gas-phase protolysis Mo(CH2CHCH2)Cp(CO)2 + HCOOH → Mo(HCOO)Cp(CO)2 + CH3CHCH2 | transition-state theory with Eckart tunneling on r²SCAN-D4//ωB97X-D3(BJ) (remark: the same calculation in ωB97M-V missed its lab check on rates; a lower saddle may exist) | log10 of the high-pressure-limit rate constant (cm³ molecule⁻¹ s⁻¹) at 100 °C -30.1 | log10 of the high-pressure-limit rate constant (cm³ molecule⁻¹ s⁻¹) at 200 °C -26.8 | log10 of the high-pressure-limit rate constant (cm³ molecule⁻¹ s⁻¹) at 300 °C -24.6 | log10 of the high-pressure-limit rate constant (cm³ molecule⁻¹ s⁻¹) at 400 °C -23.0
addition MoO2I2(g) + CH3OH(g) → MoO(CH3O)(OH)I2(g) | transition-state theory with Eckart tunneling on ωB97M-V//ωB97X-D3(BJ) (remark: not checked against measurements; may be far slower at low pressure) | log10 of the high-pressure-limit rate constant (cm³ molecule⁻¹ s⁻¹) at 100 °C -24.3 | log10 of the high-pressure-limit rate constant (cm³ molecule⁻¹ s⁻¹) at 200 °C -22.4 | log10 of the high-pressure-limit rate constant (cm³ molecule⁻¹ s⁻¹) at 300 °C -21.0 | log10 of the high-pressure-limit rate constant (cm³ molecule⁻¹ s⁻¹) at 400 °C -20.0
the gas-phase abstraction AlH(CH3)2 + OH → AlH(CH2)(CH3) + H2O | transition-state theory with Eckart tunneling on CCSD(T)//ωB97X-D3(BJ) (remark: this method's rates of abstraction were about tenfold off measurements; in ωB97M-V at 300 °C it's limited by collisions, so only an upper bound; overstated, as the saddle lies below the reactants; the pair may be trapped as a complex) | log10 of the high-pressure-limit rate constant (cm³ molecule⁻¹ s⁻¹) at 100 °C -9.2 | log10 of the high-pressure-limit rate constant (cm³ molecule⁻¹ s⁻¹) at 200 °C -9.2 | log10 of the high-pressure-limit rate constant (cm³ molecule⁻¹ s⁻¹) at 300 °C -9.1 | log10 of the high-pressure-limit rate constant (cm³ molecule⁻¹ s⁻¹) at 400 °C -9.1
gas-phase reaction Rh(Me-amd)(CO)2 + SiH4 → RhH(Me-amd)(SiH3)(CO)2, Me-amd: N,N'-dimethylacetamidinate | transition-state theory with Eckart tunneling on r²SCAN-D4//ωB97X-D3(BJ) (remark: the same calculation in ωB97M-V missed its lab check on rates; may be far slower at low pressure) | log10 of the high-pressure-limit rate constant (cm³ molecule⁻¹ s⁻¹) at 100 °C -19.4 | log10 of the high-pressure-limit rate constant (cm³ molecule⁻¹ s⁻¹) at 200 °C -18.2 | log10 of the high-pressure-limit rate constant (cm³ molecule⁻¹ s⁻¹) at 300 °C -17.4 | log10 of the high-pressure-limit rate constant (cm³ molecule⁻¹ s⁻¹) at 400 °C -16.8
gas-phase reaction HCl + cyclo[OSiH2OSiH2] → HOSiH2OSiH2Cl, second reactant: a molecular model of a siloxane ring of two Si; surface modeled: silica | transition-state theory with Eckart tunneling on r²SCAN-D4//ωB97X-D3(BJ) (remark: not checked against measurements; part of the path wasn't followed, so the barrier may be higher) | log10 of the high-pressure-limit rate constant (cm³ molecule⁻¹ s⁻¹) at 100 °C -16.6 | log10 of the high-pressure-limit rate constant (cm³ molecule⁻¹ s⁻¹) at 200 °C -15.7 | log10 of the high-pressure-limit rate constant (cm³ molecule⁻¹ s⁻¹) at 300 °C -15.1 | log10 of the high-pressure-limit rate constant (cm³ molecule⁻¹ s⁻¹) at 400 °C -14.7
InCl3 + Si2H6 → In(SiH3)Cl2 + SiH3Cl (silylation, gas phase) | transition-state theory with Eckart tunneling on r²SCAN-D4//ωB97X-D3(BJ) (remark: not checked against measurements) | log10 of the high-pressure-limit rate constant (cm³ molecule⁻¹ s⁻¹) at 100 °C -27.7 | log10 of the high-pressure-limit rate constant (cm³ molecule⁻¹ s⁻¹) at 200 °C -24.9 | log10 of the high-pressure-limit rate constant (cm³ molecule⁻¹ s⁻¹) at 300 °C -23.0 | log10 of the high-pressure-limit rate constant (cm³ molecule⁻¹ s⁻¹) at 400 °C -21.6
gas-phase reaction Ru(C2H5)Cp(CO)2 + SiH(OSiH3)3 → Ru(Si(OSiH3)3)Cp(CO)2 + C2H6, second reactant: a molecular model of a hydride; surface modeled: silica | transition-state theory with Eckart tunneling on ωB97M-V//ωB97X-D3(BJ) (remark: not checked against measurements; part of the path wasn't followed, so the barrier may be higher; a far lower saddle may exist) | log10 of the high-pressure-limit rate constant (cm³ molecule⁻¹ s⁻¹) at 100 °C -32.0 | log10 of the high-pressure-limit rate constant (cm³ molecule⁻¹ s⁻¹) at 200 °C -28.6 | log10 of the high-pressure-limit rate constant (cm³ molecule⁻¹ s⁻¹) at 300 °C -26.3 | log10 of the high-pressure-limit rate constant (cm³ molecule⁻¹ s⁻¹) at 400 °C -24.7
PtCl2(CO)2 + SiH2Cl2 → PtHCl(CO)2 + SiHCl3 (gas-phase ligand exchange) | transition-state theory with Eckart tunneling on ωB97M-V//ωB97X-D3(BJ) (remark: not checked against measurements) | log10 of the high-pressure-limit rate constant (cm³ molecule⁻¹ s⁻¹) at 100 °C -30.1 | log10 of the high-pressure-limit rate constant (cm³ molecule⁻¹ s⁻¹) at 200 °C -27.0 | log10 of the high-pressure-limit rate constant (cm³ molecule⁻¹ s⁻¹) at 300 °C -24.9 | log10 of the high-pressure-limit rate constant (cm³ molecule⁻¹ s⁻¹) at 400 °C -23.4